Computed values

Pt4CuSn (space group C2/m), (010) surface, 9.4 Å film; r²SCAN; surface energy σ 1.9 J/m2
RbHg2InTe4 (space group I222), neutral Rb vacancy, 32-atom cell, from the pure elements; LDA (remark: doubtful: it includes the strain energy of another functional's geometry); E_form 3.7 eV
Ti3PtSi4 (space group Pm), Ta substituting for Ti (site 3 of 3), 1 in 12; optB88-vdW (remark: doubtful: it includes the strain energy of another functional's geometry); substitution energy E_sub 0.8 eV
orthorhombic perovskite YGaO3; r²SCAN+D3(BJ)-ATM; calculated E_gap 4.9 eV
TaNiGa (space group P-6m2); r²SCAN; E_f -0.3 eV per atom
Ti3Ni2 (space group P4/mmm), (110) surface, 4.2 Å film; HSE (remark: doubtful: it includes the strain energy of another functional's geometry); surface energy σ 1.7 J/m2
Ti5Pt (space group Cmmm); r²SCAN; atomic volume 16 Å^3/atom
ZnGa2S4 (zinc gallium sulfide) (space group P-42m), silver substitutional on zinc (Ag_Zn), 1 in 4; r²SCAN+D3(BJ); cell spin magnetic moment 1 μB; highest spin moment of any atom 0.144 μB
HfZrTiS6, chlorine substitutional on sulfur (Cl_S) (next to 2 Hf and 1 Zr) in a sheet, 5.56% Cl; HSEsol; cell spin magnetic moment 1 μB; highest spin moment of any atom 0.333 μB
BaGe3Se4 (space group Pm), neutral Se vacancy (site 4 of 4), 32-atom cell, from the pure elements; optB88-vdW (remark: doubtful: it includes the strain energy of another functional's geometry); E_form 2.2 eV
Ti4AlSnC2 (space group P-6m2); HSE; calculated E_gap 0.0 eV
A15 Nb3Al (space group Pm-3n), Li substituting for Al, 25% Li; GGA-PBEsol; average DOS within approximately ±0.4 eV of the Fermi level 1.261 states/eV per atom
Fe2Pt3Ni (space group P4/mmm), (110) surface, 7.6 Å film; r²SCAN; net spin moment 1.4 μB/atom
InSb3SeTe5 (space group R3m), neutral antisite selenium on the tellurium sublattice (Se_Te) (site 4 of 5), 40-atom cell; r²SCAN+D3(BJ); average DOS within approximately ±0.4 eV of the Fermi level 0.117 states/eV per atom
TaCu2 (space group P6/mmm); r²SCAN+SOC; atomic volume 13 Å^3/atom
Pb7S4Se3 (space group C2/m), chlorine substitutional on selenium (Cl_Se) (site 2 of 2), 1 in 9; HSE (remark: doubtful: the k-mesh, or the interpolation on it, may be too coarse); calculated widest gap in the density of states around EF 0.731 eV
PdAu3Cu2In3 (space group P-62m), (10-10) facet, 6.6 Å film; r²SCAN; average DOS within approximately ±0.2 eV of the Fermi level 0.391 states/eV per atom
Bi2Te3-type diindium tritelluride, gold substitutional on indium (Au_In), 25% Au; LDA; average DOS within approximately ±0.4 eV of the Fermi level 0.417 states/eV per atom
VMo (space group Pmmn), (100) facet, 9.2 Å film; r²SCAN+SOC; average DOS within approximately ±0.2 eV of the Fermi level 0.988 states/eV per atom
Cu2ZnSiSe4 (space group Pmn21), Pb substituting for Si, 1 in 4; r²SCAN+rVV10+SOC (remark: doubtful: it includes the strain energy of another functional's geometry); substitution energy E_sub 1.2 eV
Nb6MoRu (space group I4/mmm), (100) facet, 9.1 Å film; r²SCAN; average DOS within approximately ±0.2 eV of the Fermi level 0.874 states/eV per atom
BeTl2SiTe4 (space group I-42m); HISS+SOC; calculated E_gap 0.7 eV
CrPt7 (space group P-1); r²SCAN; net spin moment 0.2 μB/atom
InGa5Se5S (space group Cm); r²SCAN-L; CBM effective mass 0.15 mₑ